Computed values

Task: estimate the r2SCAN result for Mo3Rh (Pm-3n).
Answer: VRH Poisson's ratio 0.334, polycrystalline longitudinal sound velocity 6.276 km s⁻¹, polycrystalline shear wave velocity 3.132 km s⁻¹ and elastic Debye temperature θD 421.8 K

Q: What does PBEsol give for Pt3Ni3Co4 (Cmmm) (remark: doubtful: it relaxed to a cell whose proportions differ from the given one's by over 8%)?
A: The VRH Poisson's ratio is 0.302, the polycrystalline longitudinal sound velocity is 5.318 km s⁻¹, the polycrystalline shear wave velocity is 2.830 km s⁻¹ and the elastic Debye temperature θD is 411.8 K.

Q: What does PBEsol give for CsCl-type InLa (Pm-3m)?
A: The VRH Poisson's ratio is 0.325.

Task: estimate the r2SCAN result for fluorite-type CoSi2 (Fm-3m).
Answer: VRH Poisson's ratio 0.311, polycrystalline longitudinal sound velocity 7.860 km s⁻¹, polycrystalline shear wave velocity 4.117 km s⁻¹ and elastic Debye temperature θD 590.8 K
Measurements on it find a Debye temperature of 520 K (calorimetric, low-temperature specific heat).